Simulation summary

* Mg2HfGa5 (C2/m), Sn substituting for Ga (next to 8 Ga and 4 Hf), 1 in 20: DFT-HSE06 (remark: doubtful: it includes the strain energy of another functional's geometry) substitution energy 0.72 eV
* Sn3ZnO4 (tin zinc oxide) (Amm2, No. 38), Cd substituting for Zn (site 1 of 2), 1/4 substitution: HSE06+D3(BJ) (remark: doubtful: it includes the strain energy of another functional's geometry) substitution energy 0.39 eV